First-principles data

TaVSe3 in C2/m was studied in r2SCAN+rVV10, where its elastic constant (C11) equals 44.2 GPa, its elastic constant (C12) equals 10.1 GPa, its elastic constant (C13) equals 8.8 GPa, its elastic constant (C22) equals 195 GPa, its elastic constant (C23) equals 24.5 GPa and its elastic constant (C33) equals 225 GPa. YMgAg2 in #225 was studied in r2SCAN, where its interband ε2 (3 eV) equals 6.9 and its interband ε2 (5 eV) equals 6.9. Within r2SCAN, La3Ir2Ga2 in #57 is found to have a states at the Fermi level per eV per atom of its element (La 5d) of 0.52, a states at the Fermi level per eV per atom of its element (La 4f) of 0.075, a states at the Fermi level per eV per atom of its element (Ir 5d) of 0.25, a states at the Fermi level per eV per atom of its element (Ga 4s) of 0.024 and a states at the Fermi level per eV per atom of its element (Ga 4p) of 0.45. AgGa3As2Se2 in #115 was studied in r2SCAN, where its field gradient Vzz (Se) equals -23.8 ×10²¹ V/m² and its field gradient's asymmetry (Se) equals 0.58.